PBEsol+DMFT predicts that TaMoGe2Si2 (space group Amm2) has a calculated E$_{g}$ of 0.0 eV.
PBEsol+DMFT predicts that PdPtGe (100) (space group I$\bar{4}$m2) (4.0 Å thin film) has a calculated E$_{g}$ of 0.0 eV.
r2SCAN predicts that NaCl-type yttrium monosulphide has a calculated E$_{g}$ of 0.0 eV. In the lab, YS (Fm-3m) shows a band gap of 0 eV (a metal, no gap).
HSE06 gives NiCu$_{2}$Sn$_{4}$ (010) (space group C2/m) (8.2 Å thin film) a calculated E$_{g}$ of 0.0 eV.
PBEsol gives the (010) surface of ZrRhAs (space group Pnma) (7.8 Å film) a calculated E$_{g}$ of 0.0 eV.
HSE06 gives ordered Ta$_{0.5}$Nb$_{0.5}$W$_{0.5}$Mo$_{0.5}$ (110) (space group P4mm) (9.0 Å thin film) a calculated E$_{g}$ of 0.0 eV.
HSE06 gives Rb$_{2}$K$_{2}$Mg$_{4}$BiSb$_{3}$ (space group I4mm) a calculated E$_{g}$ of 1.6 eV.
LDA gives the (010) surface of MgCdSeTe (space group Cc) (4.4 Å film) a calculated E$_{g}$ of 2.5 eV.